We ran r2SCAN+rVV10 on the reaction [C4H9O3P]H* + Ru(EtCp)2 → [C4H9O3P]Ru(EtCp)* + EtCpH (Ru(EtCp)2 = bis(ethylcyclopentadienyl)ruthenium) at a full inhibitor layer of butylphosphonic acid (bound by BuPO3H2 + OH* → PC4H10O3* + H2O; 3.4 per nm²) on amorphous TiO2 with 4.1 OH per nm² (1.46 nm² cell) (remark: one patch of a glass that a learned potential made) and found that its q_Bader of the reacting H atom at the transition state is 0.48 e, its q_Bader of the reacting Ru atom at the transition state is 0.82 e and its q_Bader of the reacting C atom at the transition state is -0.21 e.
When the reaction O-H* + acetone → O-(acetone·H)* on methylated amorphous SiO2 (a model of SiOCH), with 2.8 Si-CH3 and 1.4 OH per nm² (1.45 nm² cell) is calculated with r2SCAN+rVV10 (remark: one patch of a glass that a learned potential made; the slab may have a lower form), the q_Bader of the reacting H atom at the transition state is 0.66 e and the q_Bader of the reacting C atom at the transition state is 0.86 e.
We ran r2SCAN+rVV10 on the etch step *OH + *OH → *O + H2O(g) (H2O forming from OH and a neighbouring OH; once the site has reacted with 2 HBr) on bare monoclinic HfO2(001) (1.06 nm² cell) (remark: the surface is metastable, as it has a lower form) and found that its q_Bader(H, reacting atom) at the TS is 0.64 e.
We ran r2SCAN+rVV10 on the reaction N-H* + SiH3(NSi2H6) → N-SiH3* + disilazane (first ligand exchange) on β-Si3N4(0001) surface with 6.0 NH2/nm² and 6.0 NH/nm² (1.50 nm² surface cell) and found that its Bader charge of reacting H (TS) is 0.49 e and its Bader charge of reacting Si (TS) is 2.88 e.